With r²SCAN, we obtain for Rb2AuCuO2 (C2/m) a G_VRH of 7.65 GPa, a modulus of elasticity (Hill average) of 20.57 GPa, a Poisson's ratio (Hill) of 0.344, a polycrystalline longitudinal sound velocity of 2.528 km/s and a shear sound speed (polycrystalline) of 1.234 km/s.
Calculations on Cd3ZnSe4 (P-43m) with GGA-PBEsol yield a G_VRH of 17.84 GPa, a modulus of elasticity (Hill average) of 48.31 GPa, an elastic stiffness constant C11 of 69.31 GPa, an elastic stiffness constant C12 of 48.24 GPa and an elastic stiffness constant C44 of 25.38 GPa.
Calculations on Al2NP (P3m1) (using the Ga2NP cell parameters) with PET-MAD-S 1.6 (machine-learned potential) yield a G_VRH of 63.63 GPa, a modulus of elasticity (Hill average) of 156.4 GPa, an elastic stiffness constant C11 of 164.8 GPa, an elastic stiffness constant C12 of 44.45 GPa, an elastic stiffness constant C13 of 55.37 GPa and an elastic stiffness constant C33 of 241.1 GPa.
Calculations on lead(II) metasilicate (Cmcm) with r2SCAN+rVV10 yield a G_VRH of 79.16 GPa, a modulus of elasticity (Hill average) of 199.5 GPa, a Poisson's ratio (Hill) of 0.260, a polycrystalline longitudinal sound velocity of 5.351 km/s and a shear sound speed (polycrystalline) of 3.046 km/s. As measured, PbSiO3 (amorphous) has a Young's modulus of 44.08 GPa.
With PET-OMat-S (machine-learned potential), we obtain for antifluorite K2ReCl6 (Fm-3m) (remark: not the ground state) a G_VRH of 5.43 GPa, a modulus of elasticity (Hill average) of 14.07 GPa, an elastic stiffness constant C11 of 17.14 GPa, an elastic stiffness constant C12 of 8.61 GPa, an elastic stiffness constant C44 of 6.39 GPa and a Poisson's ratio (Hill) of 0.295.
Calculations on YSc2InN4 (I-4m2) with PET-OMat-S (machine-learned potential) yield a G_VRH of 112.4 GPa, a modulus of elasticity (Hill average) of 275.2 GPa, an elastic stiffness constant C11 of 293.6 GPa, an elastic stiffness constant C12 of 96.58 GPa, an elastic stiffness constant C13 of 104.8 GPa and an elastic stiffness constant C33 of 298.2 GPa.
With PET-MAD-S 1.6 (machine-learned potential), we obtain for YGa2N3 (Cm) a G_VRH of 53.25 GPa, a modulus of elasticity (Hill average) of 142.0 GPa, a Poisson's ratio (Hill) of 0.333, a polycrystalline longitudinal sound velocity of 6.197 km/s, a shear sound speed (polycrystalline) of 3.100 km/s and a Debye temperature Θ_D from the average sound velocity of 434.8 K.
Calculations on CuAu-ordered Ga2PAs with GFN1-xTB (tight binding) yield a G_VRH of 33.88 GPa, a modulus of elasticity (Hill average) of 86.18 GPa, an elastic stiffness constant C11 of 114.3 GPa, an elastic stiffness constant C12 of 28.44 GPa, an elastic stiffness constant C13 of 46.59 GPa and an elastic stiffness constant C33 of 95.18 GPa.